Calculated properties

Crystal & Symmetry & Functional & Result \\
\hline
Co$_3$O$_2$(BO$_3$) & No. 55 & r2SCAN+U & average net Bader charge per Co atom 1.46 e; average net Bader charge per B atom 2.41 e; average net Bader charge per O atom -1.36 e \\
TiNb14Pt & Cmmm & r2SCAN & average net Bader charge per Ti atom 0.91 e; average net Bader charge per Nb atom 0.08 e; average net Bader charge per Pt atom -1.96 e \\
BiInS$_2$ & No. 166 & r2SCAN+rVV10 & average net Bader charge per Bi atom 1.26 e; average net Bader charge per In atom 0.74 e; average net Bader charge per S atom -1.00 e \\
KCaTbBr$_6$ & No. 163 & r2SCAN+rVV10 & average net Bader charge per K atom 0.86 e; average net Bader charge per Ca atom 1.56 e; average net Bader charge per Tb atom 2.04 e; average net Bader charge per Br atom -0.74 e \\
Er2Mg2Ru & I4/mmm & r2SCAN & average net Bader charge per Er atom 1.21 e; average net Bader charge per Mg atom -0.18 e; average net Bader charge per Ru atom -2.05 e \\
Sc$_2$PtIn & No. 123 & r2SCAN & average net Bader charge per Sc atom 1.54 e; average net Bader charge per Pt atom -1.95 e; average net Bader charge per In atom -1.14 e \\
Sc$_3$Ni$_{20}$B$_6$ & No. 225 & r2SCAN & average net Bader charge per Sc atom 1.57 e; average net Bader charge per Ni atom -0.13 e; average net Bader charge per B atom -0.35 e \\
LaMoN$_3$ & No. 15 & r2SCAN & average net Bader charge per La atom 2.04 e; average net Bader charge per Mo atom 2.21 e; average net Bader charge per N atom -1.42 e \\
BaCaF$_4$ & No. 141 & r2SCAN & average net Bader charge per Ba atom 1.70 e; average net Bader charge per Ca atom 1.71 e; average net Bader charge per F atom -0.85 e \\
W$_2$CoRh & No. 123 & r2SCAN & average net Bader charge per W atom 0.52 e; average net Bader charge per Co atom -0.36 e; average net Bader charge per Rh atom -0.68 e \\
Cr2ZrSbO8 & Cmmm & r2SCAN+U & average net Bader charge per Cr atom 2.02 e; average net Bader charge per Zr atom 2.72 e; average net Bader charge per Sb atom 3.10 e; average net Bader charge per O atom -1.23 e \\
BaPtF & R-3m & r2SCAN & average net Bader charge per Ba atom 1.55 e; average net Bader charge per Pt atom -0.69 e; average net Bader charge per F atom -0.86 e \\
In$_2$TeSe & No. 141 & r2SCAN+rVV10 & average net Bader charge per In atom 0.77 e; average net Bader charge per Te atom -0.62 e; average net Bader charge per Se atom -0.91 e \\
Zr$_6$AlSe$_2$ & No. 58 & r2SCAN & average net Bader charge per Zr atom 0.77 e; average net Bader charge per Al atom -1.50 e; average net Bader charge per Se atom -1.56 e \\
Ta2Ni3Pd4 & C2/m & r2SCAN & average net Bader charge per Ta atom 1.48 e; average net Bader charge per Ni atom -0.22 e; average net Bader charge per Pd atom -0.57 e \\
Rb2GeI2Cl2 & I4/mmm & r2SCAN+rVV10 & average net Bader charge per Rb atom 0.85 e; average net Bader charge per Ge atom 1.03 e; average net Bader charge per I atom -0.66 e; average net Bader charge per Cl atom -0.70 e \\
Zn$_5$Al$_3$ & No. 166 & r2SCAN & average net Bader charge per Zn atom -0.36 e; average net Bader charge per Al atom 0.60 e \\
Sr$_2$Pd$_2$Ag & No. 15 & r2SCAN & average net Bader charge per Sr atom 1.32 e; average net Bader charge per Pd atom -1.00 e; average net Bader charge per Ag atom -0.64 e \\
AcGaOS$_2$ & No. 57 & r2SCAN & average net Bader charge per Ga atom 1.59 e; average net Bader charge per Ac atom 2.17 e; average net Bader charge per O atom -1.38 e; average net Bader charge per S atom -1.19 e \\
Y$_5$Sb$_4$Se & No. 71 & r2SCAN+rVV10 & average net Bader charge per Y atom 1.74 e; average net Bader charge per Sb atom -1.79 e; average net Bader charge per Se atom -1.52 e \\
Li$_3$Cu$_2$HP$_4$O$_{14}$ & No. 2 & r2SCAN+U & average net Bader charge per Li atom 0.92 e; average net Bader charge per Cu atom 1.31 e; average net Bader charge per H atom 0.67 e; average net Bader charge per P atom 3.86 e; average net Bader charge per O atom -1.54 e \\
In$_2$Se$_3$ & No. 12 & r2SCAN+rVV10 & average net Bader charge per In atom 1.13 e; average net Bader charge per Se atom -0.75 e \\
Pd$_8$Au$_2$P & No. 71 & r2SCAN & average net Bader charge per Pd atom 0.01 e; average net Bader charge per Au atom -0.20 e; average net Bader charge per P atom 0.34 e \\
Li$_3$V(HPO$_4$)(PO$_4$)(OH) & No. 12 & r2SCAN+U & average net Bader charge per Li atom 0.92 e; average net Bader charge per V atom 2.02 e; average net Bader charge per H atom 0.64 e; average net Bader charge per P atom 3.88 e; average net Bader charge per O atom -1.54 e \\